- HfTiSb (Pnma): r2SCAN electronic density of states N(EF) with SO coupling 0.54 per eV per atom